When a Rh-on-Ir substitution (RhIr) in Sr3CoIrO6 (R-3c, rhombohedral) (1 of 4 replaced) is calculated with r2SCAN+rVV10, the density of states N(E) averaged over approximately E_F ± 0.4 eV is 0.382 states/eV per atom, the spin polarization around the Fermi energy is -83.10 %, the total spin moment m_s of the cell is 16 Bohr magnetons and the largest atomic spin magnetic moment is 2.780 Bohr magnetons.
When neutral Al on the Ag site (AlAg) (next to 8 Ag and 4 Al) in AgAl (C2/m, monoclinic) (24-atom simulation cell) is calculated with GGA-PBEsol, the density of states N(E) averaged over approximately E_F ± 0.4 eV is 0.280 states/eV per atom.
We ran HSE06 on V substituting for Mo (next to 2 Mo and 6 Ta) in Ta3Mo5 (P4/mmm) (1 in 20) and found that its density of states N(E) averaged over approximately E_F ± 0.4 eV is 0.512 states/eV per atom.
We ran GGA-PBEsol on SrLaCu2Ga12 (I4/mmm, tetragonal) and found that its density of states N(E) averaged over approximately E_F ± 0.4 eV is 0.251 states/eV per atom and its enthalpy of mixing ΔH_mix from the P4/mmm end members SrCuGa6 and LaCuGa6 is 1.875 meV/atom.
When a Pb-on-Zr substitution (PbZr) (site 1 of 4) in HfZr4MoN6 (P3m1, trigonal) (1 of 16 replaced) is calculated with HSE06, the density of states N(E) averaged over approximately E_F ± 0.4 eV is 0.258 states/eV per atom.
When Sc2IrCo (P4/mmm, tetragonal) is calculated with r2SCAN+rVV10, the density of states N(E) averaged over approximately E_F ± 0.4 eV is 0.378 states/eV per atom, the spin polarization around the Fermi energy is 3.76 % and the largest atomic spin magnetic moment is 1.209 Bohr magnetons.
We ran optB88-vdW on a Mo-on-Fe substitution (MoFe) in FeIr3 (Pm-3m, cubic) (11.1% Mo doping) and found that its density of states N(E) averaged over approximately E_F ± 0.4 eV is 1.118 states/eV per atom, its spin polarization around the Fermi energy is 13.93 %, its total spin moment m_s of the cell is 24.1 Bohr magnetons and its largest atomic spin magnetic moment is 2.634 Bohr magnetons.
When a neutral Hf vacancy (17-fold site) in Hf3Cu6Ga5 (C2/m) (28-atom cell) is calculated with r2SCAN+SOC, the density of states N(E) averaged over approximately E_F ± 0.4 eV is 0.420 states/eV per atom.
We ran GGA-PBEsol on Ca2PdPtIn (C2, monoclinic) and found that its density of states N(E) averaged over approximately E_F ± 0.4 eV is 0.400 states/eV per atom, its Hill-averaged shear modulus G_H is 29.24 GPa, its modulus of elasticity (Hill average) is 77.13 GPa, its frequency of the highest optical mode at Γ in the computed cell is 206.7 1/cm, its enthalpy of mixing ΔH_mix from the C2/c end members Ca2Pt2In and Ca2Pd2In is -2.604 meV/atom and its Hill-averaged Poisson ratio is 0.319.
We ran GGA-PBEsol on a neutral Mo vacancy in Zr2MoAu (P4/mmm) (32-atom cell) and found that its density of states N(E) averaged over approximately E_F ± 0.4 eV is 0.801 states/eV per atom.
We ran HSE06 on a Pb-on-In substitution (PbIn) in Au2Zn2In (I4/mmm, tetragonal) (1 of 5 replaced) and found that its density of states N(E) averaged over approximately E_F ± 0.4 eV is 0.267 states/eV per atom.
When a Cu-on-Ag substitution (CuAg) (site 2 of 3) in Ni2AgIn (P-6m2, hexagonal) (1 of 9 replaced) is calculated with OFR2, the density of states N(E) averaged over approximately E_F ± 0.4 eV is 0.970 states/eV per atom.
When a neutral Al vacancy (site 3 of 3) in MgLa3Al2 (P-3m1) (48-atom cell) is calculated with LDA, the density of states N(E) averaged over approximately E_F ± 0.4 eV is 0.817 states/eV per atom.
We ran HSE06 on a Mn-on-Re substitution (MnRe) in ReAgF6 (R-3, rhombohedral) (1 of 4 replaced) and found that its density of states N(E) averaged over approximately E_F ± 0.4 eV is 0.172 states/eV per atom, its spin polarization around the Fermi energy is 85.24 %, its total spin moment m_s of the cell is 8 Bohr magnetons and its largest atomic spin magnetic moment is 2.721 Bohr magnetons.
We ran GGA-PBEsol on uranium diarsenide (Pnma, orthorhombic) and found that its density of states N(E) averaged over approximately E_F ± 0.4 eV is 1.877 states/eV per atom, its spin polarization around the Fermi energy is 76.75 % and its largest atomic spin magnetic moment is 1.710 Bohr magnetons. Measurements on UAs2 (P4/nmm) find an ordered moment of 1.6 μB (for U, 4.2 K).
When a neutral S vacancy in La3Te2S (P-3m1) (24-atom cell) is calculated with HSE06, the density of states N(E) averaged over approximately E_F ± 0.4 eV is 0.531 states/eV per atom.
We ran GGA-PBEsol on a neutral missing Al atom (VAl) (next to 5 Al, 5 Cu and 2 Ir) in MoIr4Cu3Al4 (C2, monoclinic) (36-atom simulation cell) and found that its density of states N(E) averaged over approximately E_F ± 0.4 eV is 0.537 states/eV per atom.
We ran r2SCAN+rVV10 on ordered PtS0.25Se1.25Te0.5 (P3m1, trigonal) and found that its density of states N(E) averaged over approximately E_F ± 0.4 eV is 0.290 states/eV per atom.
When Ba3Bi4O12 (Im-3, cubic) is calculated with HSE03, the density of states N(E) averaged over approximately E_F ± 0.4 eV is 0.067 states/eV per atom.
We ran SOGGA11 on WMoCuAl9 (P312, trigonal) and found that its density of states N(E) averaged over approximately E_F ± 0.4 eV is 0.469 states/eV per atom.
We ran GGA-PBEsol on In3FeIr4O14 (R-3m, rhombohedral) and found that its density of states N(E) averaged over approximately E_F ± 0.4 eV is 0.593 states/eV per atom, its spin polarization around the Fermi energy is 5.89 %, its Hill-averaged shear modulus G_H is 92.98 GPa, its modulus of elasticity (Hill average) is 239.9 GPa, its frequency of the highest optical mode at Γ in the computed cell is 759.8 1/cm and its largest atomic spin magnetic moment is 3.369 Bohr magnetons.
When neutral S on the Te site (S_{Te}) (next to 3 W) in WVS3Te (P3m1, trigonal) (36-atom simulation cell) is calculated with r2SCAN+D3(BJ), the density of states N(E) averaged over approximately E_F ± 0.4 eV is 0.213 states/eV per atom, the spin polarization around the Fermi energy is -5.45 %, the total spin moment m_s of the cell is 6.11 Bohr magnetons and the largest atomic spin magnetic moment is 1.204 Bohr magnetons.
We ran BEEF-vdW on a Pt-on-Si substitution (PtSi) in linzhiite (iron disilicide) (25% Pt doping) and found that its density of states N(E) averaged over approximately E_F ± 0.4 eV is 0.889 states/eV per atom.
We ran mBEEF on MoAu2 (Cmcm) and found that its density of states N(E) averaged over approximately E_F ± 0.4 eV is 0.797 states/eV per atom.
When neutral Sc on the Zr site (ScZr) in Sc4ZrCu (P4/mmm, tetragonal) (24-atom simulation cell) is calculated with HSE06, the density of states N(E) averaged over approximately E_F ± 0.4 eV is 0.876 states/eV per atom.
When a neutral missing Ru atom (VRu) in TiRuCoGe (F-43m, cubic) (32-atom simulation cell) is calculated with LDA, the density of states N(E) averaged over approximately E_F ± 0.4 eV is 0.738 states/eV per atom, the spin polarization around the Fermi energy is 26.37 %, the total spin moment m_s of the cell is 5.659 Bohr magnetons and the largest atomic spin magnetic moment is 0.710 Bohr magnetons.
When Lu5ScAl2N (I4mm, tetragonal) is calculated with r²SCAN, the density of states N(E) averaged over approximately E_F ± 0.4 eV is 0.743 states/eV per atom, the Hill-averaged shear modulus G_H is 51.45 GPa, the modulus of elasticity (Hill average) is 125.7 GPa, the enthalpy of mixing ΔH_mix from the Fm-3m end members Sc6Al2N and Lu6Al2N is 4.055 meV/atom, the Hill-averaged Poisson ratio is 0.222 and the longitudinal wave speed c_L in a polycrystal is 4.137 km s⁻¹.
We ran TM on Cu substituting for Co (next to 6 Co and 6 Pd) in Co2Pd3Ni2 (R3m) (25% Cu) and found that its density of states N(E) averaged over approximately E_F ± 0.4 eV is 1.103 states/eV per atom, its spin polarization around the Fermi energy is -58.76 %, its total spin moment m_s of the cell is 9.701 Bohr magnetons and its largest atomic spin magnetic moment is 1.977 Bohr magnetons.
We ran r2SCAN+D3(BJ) on Hf2TiSe4Te2 (C2/m, monoclinic) (remark: doubtful) and found that its density of states N(E) averaged over approximately E_F ± 0.4 eV is 0.273 states/eV per atom.
We ran rVV10 on Hf2Zr2VS10 (C2/m, monoclinic) and found that its density of states N(E) averaged over approximately E_F ± 0.4 eV is 0.264 states/eV per atom, its spin polarization around the Fermi energy is 76.41 % and its largest atomic spin magnetic moment is 1.037 Bohr magnetons.
When an O-on-N substitution (ON) (next to 2 Mg, 3 Nb and 1 Sc) in MgScNb2N4 (P2/m, monoclinic) (1 of 16 replaced) is calculated with r²SCAN (remark: doubtful: the cells may differ in a second way, such as a distortion that only some of them made, so their differences needn't come from the stated change), the density of states N(E) averaged over approximately E_F ± 0.4 eV is 0.211 states/eV per atom.
We ran LDA on layered perovskite Sr2MoO4 (I4/mmm) and found that its density of states N(E) averaged over approximately E_F ± 0.4 eV is 0.367 states/eV per atom.